DFT results

| crystal | system | theory | distance from the F atom to its nearest neighbour, Al (charge -2) [Å] | displacement of the F atom from the lattice site (charge -2) [Å] |
|---|---|---|---|---|
| AlAs | fluorine atom occupying an arsenic lattice site (F_As) | DD-RSH-CAM | 1.74 | 1.38 |